DFT results

orthorhombic RuTa2O7F [Cmmm], 300 K
functional: r2SCAN
frequency below which heat is carried (50%): 92 cm-1
frequency below which heat is carried (90%): 236 cm-1

orthorhombic Ca2MnWN4 [Pmn21], 600 K
functional: r2SCAN
frequency below which heat is carried (50%): 55 cm-1
frequency below which heat is carried (90%): 155 cm-1

monoclinic AgInGa4Te8 [C2], 600 K
functional: r2SCAN+rVV10
frequency below which heat is carried (50%): 24 cm-1
frequency below which heat is carried (90%): 52 cm-1

rhombohedral hafnium disulfide [R-3m], 600 K
functional: r2SCAN+rVV10
frequency below which heat is carried (50%): 60 cm-1
frequency below which heat is carried (90%): 124 cm-1

rhombohedral CdGaPS [R3m], 600 K
functional: r2SCAN
frequency below which heat is carried (50%): 48 cm-1
frequency below which heat is carried (90%): 114 cm-1

orthorhombic BaYCuTe3 [Cmcm], 300 K
functional: r2SCAN+rVV10
frequency below which heat is carried (50%): 36 cm-1
frequency below which heat is carried (90%): 102 cm-1

AlB2-type ZrB2 [P6/mmm], at 600 K
functional: r2SCAN
frequency below which heat is carried (50%): 156 cm-1
frequency below which heat is carried (90%): 556 cm-1

monoclinic In7GaO12 [C2/c], 600 K
functional: r2SCAN
frequency below which heat is carried (50%): 57 cm-1
frequency below which heat is carried (90%): 131 cm-1

rhombohedral InGaAsP [R3m], 300 K
functional: r2SCAN+rVV10
frequency below which heat is carried (50%): 44 cm-1
frequency below which heat is carried (90%): 99 cm-1

orthorhombic Ba2La2O5 [Pnma], 300 K
functional: r2SCAN
frequency below which heat is carried (50%): 39 cm-1
frequency below which heat is carried (90%): 205 cm-1

monoclinic Y2CoTiO6 [P21/c], 300 K
functional: r2SCAN+U
frequency below which heat is carried (50%): 63 cm-1
frequency below which heat is carried (90%): 204 cm-1

Sm2(CN2)3 [C2/m], at 300 K
functional: r2SCAN
frequency below which heat is carried (50%): 66 cm-1
frequency below which heat is carried (90%): 150 cm-1